## HfSiTe [P4/nmm]
r2SCAN meta-GGA results
ρ_calc: 8.04 g/cm3
formation energy ΔEcp relative to the most competing phases: -9 meV per atom
cohesive energy of the solid: 5.23 eV atom⁻¹
density of states at the Fermi level: 0.21 per eV per atom
measured: density 8.47 g/cm³ (calculated from lattice parameters)

## orthorhombic tin(II) bromide (SnBr2) [Pnma, #62]
r²SCAN+rVV10 results
ρ_calc: 4.49 g/cm3
formation energy ΔEcp relative to the most competing phases: 43 meV per atom
cohesive energy of the solid: 2.93 eV atom⁻¹
measured: density 4.92 g/cm³, cohesive energy 2.71 eV per atom (heats of formation)